Calculated properties

Calculations on $\mathrm{F_{i}}$–$\mathrm{B_{Ga}}$ in wurtzite gallium(III) nitride in P6$_{3}$mc, hexagonal (charge 0, spin 1/2, about Cs symmetry, nucleus: N with 3 Ga at 1.90 to 1.92 Å and 1 F at 2.00 Å, with the most spin) with DD-PBE0 on HSE06 geometries yield a ¹⁴N isotropic hyperfine coupling constant of 33.0 MHz, a ¹⁴N anisotropic hyperfine constant b (A∥ = a + 2b) of 40.5 MHz, an e²Qq/h (¹⁴N) of 3.93 MHz and a net spin within the atom's Voronoi cell of 0.815 electrons. Calculations on vanadium (V, which isn't a vacancy) on B's site in BN in F-43m (charge -1, spin 3/2, about C3v symmetry, nucleus: N with 4 B at 1.53 to 1.57 Å, 4.03 Å from the atom with the most spin, mean of 3 alike) with r2SCAN on HSE06 geometries (remark: in a test radical the isotropic part was over 25% off the all-electron value) yield a ¹⁴N isotropic hyperfine coupling constant of 4.82 MHz and a ¹⁴N anisotropic hyperfine constant b (A∥ = a + 2b) of 0.15 MHz. Calculations on the $\mathrm{Sb_{N}}$ defect in wurtzite aluminum nitride (charge +1, spin 1/2, about C3v symmetry, nucleus: N with 4 Al at 1.87 to 1.90 Å, 3.07 Å from the atom with the most spin, mean of 3 alike) with PBEsol on HSE06 geometries yield a ¹⁴N isotropic hyperfine coupling constant of 10.5 MHz, a ¹⁴N anisotropic hyperfine constant b (A∥ = a + 2b) of 3.87 MHz, an e²Qq/h (¹⁴N) of 0.37 MHz and a net spin within the atom's Voronoi cell of 0.079 electrons. With r2SCAN on HSE06 geometries, we obtain for N on O's site next to interstitial Li in monoclinic HfO2 in P21/c (charge -1, spin 1/2, on the O site with 4 Hf at a mean 2.20 Å, about C1 symmetry, nucleus: N with 1 Li at 2.04 Å and 4 Hf at 2.13 to 2.23 Å, part of the defect, 3.95 Å from the atom with the most spin) (remark: this charge is never the stable one; in a test radical the isotropic part was over 25% off the all-electron value) a ¹⁴N isotropic hyperfine coupling constant of -0.38 MHz and a ¹⁴N anisotropic hyperfine constant b (A∥ = a + 2b) of 0.09 MHz.